Computed values

formula & system & functional & closest N(ads)–Mo(surf) contact [Å] & nitrogen–hydrogen bond length in the adsorbate [Å] \\
\hline
adsorbed NH₃ on Mo(110) with preadsorbed NH at 12.5 per nm² & supercell area of 1.12 nm² & rev-vdW-DF2 & 2.33 & 1.03 \\